DFT results

Within DFT-r2SCAN, D019 Ti3Ga in P63/mmc is found to have a shear modulus of 59 GPa and a Young's modulus of 154 GPa.